Computed values

- intermetallic Ti4Rh5Ni in P4/mmm: DFT-PBE magnetic moment 0.03 μB per atom